DFT results

With r²SCAN+rVV10, we obtain for NaNi2F8 (space group P-1, #2) a calculated density of 3.83 g/cc, an energy relative to competing phases of 34 meV/atom and a cohesion energy of 3.68 eV atom⁻¹.

Calculations on (C4H4N2)(I2) (space group P-1, #2) with r²SCAN+D4 yield an energy relative to competing phases of 345 meV/atom.